Within rVV10, an atomically thin sheet of Hf3 S2 Se1 Te3 in Cm, monoclinic (layer count 1) is found to have a cleavage energy E_cl of 0.36 J m-2.
Within HSE06+D3, an atomically thin sheet of P2 S6 Ti1 in R3, rhombohedral (layer count 1) is found to have a cleavage energy E_cl of 0.20 J m-2.
Within r²SCAN+D3(BJ), a sheet of Au2BrI in P42cm (4 layers) is found to have a cleavage energy E_cl of 0.33 J m-2.
Within MACE-MPA-0+D3(BJ) (machine-learned potential), an atomically thin sheet of Bi1 N1 O4 in Aem2, orthorhombic (2-layer) is found to have a cleavage energy E_cl of 0.03 J m-2.
Within HSE06+D3, an atomically thin sheet of At1 La1 O1 in P4/nmm, tetragonal (layer count 1) is found to have a cleavage energy E_cl of 0.19 J m-2.
Within SCAN+rVV10, a sheet of TeSe2 in C2 (1 layer) (remark: doubtful: it relaxed to a cell whose proportions differ from the given one's by over 8%) is found to have a cleavage energy E_cl of 0.32 J m-2.
Within PET-OMat-S+D3(BJ) (machine-learned potential), an atomically thin sheet of Br6 Ca1 Th1 in Pmma, orthorhombic (layer count 1) (remark: doubtful: a label or description may not fit the structure that was computed) is found to have a cleavage energy E_cl of 0.24 J m-2.
An atomically thin sheet of hexagonal BN (3-layer) was studied in r²SCAN+rVV10, where its cleavage energy E_cl equals 0.41 J m-2.